At the LAK on r2SCAN geometries level, an In atom (bonded to 5 O at 2.07 to 2.28 Å) in amorphous InGaZnO4 of low density (5.53 g/cm³) (defect-free, quenched sample 8) (remark: such values missed their lab check, which had only other elements; a learned potential made the glass) shows a ¹¹⁵In quadrupolar coupling constant C_Q of -251 MHz.